We ran GGA-PBE on 19H-SiC (remark: doubtful: it includes the strain energy of another functional's geometry) and found that its formation energy is -0.25 eV per atom. Experiment gives SiC (phase not stated) a formation enthalpy of -65.3 kJ/mol (298 K).
When AlAsO4 [P3121, no. 152] is calculated with GGA-PBEsol, the formation energy is -1.96 eV per atom. Experimentally, it has a formation enthalpy of -1431.1 kJ/mol, or -2.4721 eV/atom (298.15 K).
We ran GGA-PBE on HfNbCN [R3m] (remark: doubtful: it includes the strain energy of another functional's geometry) and found that its formation energy is -1.13 eV per atom.
We ran PBE+D3(BJ) on ordered InSe0.75S0.25 [P3m1, no. 156] and found that its formation energy is -0.51 eV per atom.
We ran r²SCAN on tetragonal SnSrO3 [I4/mcm, no. 140] and found that its formation energy is -2.51 eV per atom.
We ran PBE+D3(BJ) on InLi [Pm-3m, no. 221] (remark: doubtful: it includes the strain energy of another functional's geometry) and found that its formation energy is -0.34 eV per atom.
We ran PBE+D3(BJ) on GaIn2Sb3 [Imm2, no. 44] and found that its formation energy is -0.08 eV per atom.
When SiSSe [P3m1] is calculated with MACE-MPA-0+D3(BJ) (machine-learned potential), the formation energy is -0.51 eV per atom.
When ZrSi3O8 [Fmm2] is calculated with GGA-PBE (remark: doubtful: it includes the strain energy of another functional's geometry), the formation energy is -2.80 eV per atom.
When WCoMn2O6 [R3, no. 146] is calculated with PBE+U, the formation energy is -1.98 eV per atom.
We ran SevenNet-l3i5+D3(BJ) (machine-learned potential) on HfGeSi2N4O2 [P1] and found that its formation energy is -1.49 eV per atom.
We ran PBE+D3(BJ) on CdSnSb2 [I-42d] and found that its formation energy is 0.04 eV per atom.
When TiW3 [Cmmm, no. 65] is calculated with MACE-MPA-0 (machine-learned potential), the formation energy is -0.03 eV per atom.
We ran GGA-PBEsol on Ti2CaBaO6 [Amm2, no. 38] and found that its formation energy is -3.22 eV per atom.
When ZnHg2MgSe4 [Pmm2, no. 25] is calculated with GGA-PBE (remark: doubtful: it includes the strain energy of another functional's geometry), the formation energy is -0.59 eV per atom.
We ran GGA-PBE on Co3ZnN [Pm-3m] and found that its formation energy is -0.11 eV per atom.
When ordered GaP0.125As0.875 [Pm, no. 6] is calculated with GGA-PBE, the formation energy is -0.35 eV per atom.
We ran r²SCAN on Hf2ZrGeO8 [Pmm2] (remark: doubtful: it includes the strain energy of another functional's geometry) and found that its formation energy is -3.18 eV per atom.
We ran GGA-PBEsol on NiPtCo6 [P-6m2, no. 187] and found that its formation energy is -0.04 eV per atom.
We ran GGA-PBE on Cs2SiF6 [Fm-3m] and found that its formation energy is -3.16 eV per atom. As measured, it has a formation enthalpy of -2801 kJ/mol, or -3.226 eV/atom (298 K).
We ran BLYP on Ca3SrNb2O9 [P-3m1] (remark: doubtful: it includes the strain energy of another functional's geometry) and found that its formation energy is -3.03 eV per atom.
We ran PBE+U on MnFe2O5 [Cmcm, no. 63] and found that its formation energy is -1.70 eV per atom.
When NiCu2Li [P4/mmm] is calculated with LDA, the formation energy is -0.02 eV per atom.
When Mg3GaP [Pm-3m] is calculated with RPBE, the formation energy is -0.05 eV per atom.
When Al2Ga2N3Sb [Pm, no. 6] is calculated with rSCAN (remark: doubtful: it includes the strain energy of another functional's geometry), the formation energy is -0.57 eV per atom.
When Pt2NbSi3 [Pmc21, no. 26] is calculated with rev-vdW-DF2, the formation energy is -0.64 eV per atom.
When InAgCs2Br6 [P4/mmm, no. 123] is calculated with optB88-vdW, the formation energy is -1.64 eV per atom.
We ran GGA-PBEsol on Zr2N2O [C2/m, no. 12] and found that its formation energy is -2.24 eV per atom.
When TiMoN2 [P3m1] is calculated with GGA-PBEsol (remark: doubtful: it includes the strain energy of another functional's geometry), the formation energy is -1.16 eV per atom.
We ran PET-OMAD-S (machine-learned potential) on InGaAsSb [R3m] and found that its formation energy is -0.17 eV per atom.
When Ge4WSnO8 [P2/m, no. 10] is calculated with GGA-PBEsol, the formation energy is -1.39 eV per atom.
When PbSnSeTe [R3m, no. 160] is calculated with optB88-vdW (remark: doubtful: it includes the strain energy of another functional's geometry), the formation energy is -0.45 eV per atom.